Calculated properties

compound & symmetry & system & theory & remark & result \\
\hline
Lu2WO6 & P2/c & - & r2SCAN & - & square root of the a-axis mean-square displacement of O at 298 K 0.077 Å; rms vibrational amplitude of O in the b direction at 298 K 0.075 Å; square root of the c-axis mean-square displacement (MSD) of O at 298 K 0.072 Å \\
Ga$_2$TiO$_5$ & C2/c & - & r2SCAN & - & highest phonon frequency ω$_{max}$ 821 cm⁻¹; highest Γ-point LO phonon wavenumber 821 cm⁻¹; average phonon frequency ⟨ω⟩ 379 cm⁻¹; Debye temperature from the first moment of the phonon density of states 728 K; widest phononic band gap 6 cm⁻¹; zero-point energy 70.6 meV/atom \\
AlNbO4 & I41md & - & r2SCAN & - & highest phonon frequency ω$_{max}$ 869 cm⁻¹; average phonon frequency ⟨ω⟩ 417 cm⁻¹; Debye temperature from the first moment of the phonon density of states 799 K; widest phononic band gap 27 cm⁻¹; zero-point energy 77.5 meV/atom; constant-volume specific heat capacity at 298 K 0.579 J/g·K \\
BaGeAs2 & I-42d & at 300 K & r²SCAN+rVV10 & - & frequency below which phonons contribute 50% of κ$_L$ in 100 nm grains 44 cm⁻¹; frequency below which phonons contribute 90% of κ$_L$ in 100 nm grains 133 cm⁻¹ \\
NaAlSi3O8 & P-1 & electrons & HSE06 + SOC & - & Seebeck coefficient at 300 K and a carrier concentration of 1e+18 cm⁻³ -401 uV/K; Seebeck coefficient at 300 K and a carrier concentration of 1e+19 cm⁻³ -211 uV/K; Seebeck coefficient at 300 K and a carrier concentration of 1e+20 cm⁻³ -68 uV/K \\
Sr$_4$MgRe$_2$O$_{12}$ & R$\bar{3}$m & n-type conduction & HSE06 + SOC & - & Seebeck coefficient at 300 K and a carrier concentration of 1e+18 cm⁻³ -710 uV/K; Seebeck coefficient at 300 K and a carrier concentration of 1e+19 cm⁻³ -511 uV/K; Seebeck coefficient at 300 K and a carrier concentration of 1e+20 cm⁻³ -314 uV/K; Seebeck coefficient at 300 K and a carrier concentration of 1e+21 cm⁻³ -129 uV/K \\
Co$_5$Ni$_4$ & I4/mmm & - & PBEsol & - & electron-phonon coupling strength in the minority spin channel 0.58; λ$_{tr}$ (minority spin) 0.63 \\
SrAlGeH & P3m1 & - & r2SCAN & - & F$_{vib}$(50 K) 72 meV/atom; F$_{vib}$(100 K) 69 meV/atom; F$_{vib}$(200 K) 54 meV/atom; F$_{vib}$(298 K) 32 meV/atom; F$_{vib}$(600 K) -72 meV/atom; F$_{vib}$(1000 K) -263 meV/atom \\
half-Heusler ZrPdPb & F$\bar{4}$3m & - & r2SCAN & without LO-TO splitting & highest Γ-point phonon frequency 184 cm⁻¹ \\
CaMg(TeO$_3$)$_2$ & C2/c & - & r2SCAN & - & average vibrational frequency of the calcium atoms 222 cm⁻¹; average vibrational frequency of the magnesium atoms 326 cm⁻¹; average vibrational frequency of the tellurium atoms 173 cm⁻¹; average vibrational frequency of the oxygen atoms 410 cm⁻¹ \\
monoclinic caesium hydrogen sulfate & - & - & r2SCAN & without LO-TO splitting & highest Γ-point phonon frequency 3013 cm⁻¹ \\
Sr$_6$Sc$_2$Al$_4$O$_{15}$ & C2 & - & r2SCAN & - & mean on-site force constant Φ$_{ii}$ of Sr 115 N/m; mean on-site force constant Φ$_{ii}$ of Sc 266 N/m; mean on-site force constant Φ$_{ii}$ of Al 471 N/m; mean on-site force constant Φ$_{ii}$ of O 210 N/m \\